First-principles data

PET-OMat-S (machine-learned potential) run on MgRh2NiC (P4/mmm), Ag substituting for Rh, 1 in 12 finished: substitutional energy = 1.51 eV
DFT (r2SCAN) run on Al₆CuAg (Fm-3m, No. 225), platinum atom occupying a copper lattice site, substituted fraction x = 1/4 finished: substitutional energy = -1.83 eV